DFT results

- bare, unpassivated (110) RuAl, surface Ru atom (bonded to 6 Al and 4 Ru, and to O of the adsorbate; 0.1 Å above the adsorbate-free surface's top heavy atom; one of 2 alike) beside reacted N2O (split into N2 (on Ru) and O (on Al and Ru)), surface coverage 1.00 nm⁻²: PBEsol ΔSCF on r2SCAN+rVV10 geometries (remark: its lab check passed, but had no case like this; its calibration, in a metal, may not carry over; other products may be lower) Ru 3d5/2 binding energy (referenced to the Fermi level, calibrated to one measured line) 279.05 eV
- hydroxylated α-cristobalite SiO₂(101) (single silanols, 4.9 OH/nm²), band of the O-H stretch of weakly hydrogen-bonded OH bonded to Si (2 modes per cell) at the reacting site before the step O-H* + SiMe3Cl → O-SiMe2Cl* + CH4, cell area 1.6 nm²: r2SCAN+rVV10 (remark: not checked against measurements) IR band intensity per simulation cell (electric field along the surface normal) 36 km/mol
- freestanding (100)-oriented ZrO₂ thin film 6 cation layers thick, cut from the ferroelectric orthorhombic Pca2_1 phase, polar c axis, coverage of 1 NH₃ per 26 Å² on each face: HSE06 on r2SCAN+rVV10 geometries (remark: this method missed its lab check; sensitive to the arrangement of H; the k-mesh can miss a band edge) ionisation potential from the bulk valence band maximum averaged over the two faces 7.43 eV
- surface reaction CH₂* + O* ⟶ CH* + OH* on the Ir(111) slab: r2SCAN+rVV10//rev-vdW-DF2 (remark: the same calculation in rev-vdW-DF2 missed its lab check) E_a relative to separately adsorbed reactants 1.45 eV